| compound | symmetry | system | method | remark | formation energy E_f [eV] |
|---|---|---|---|---|---|
| Hf₃ZrO₈ | Pmm2, orthorhombic | neutral Li at an interstitial site, pure-element reservoirs, 24-atom supercell | r2SCAN | doubtful: it includes the strain energy of another functional's geometry | 2.20 |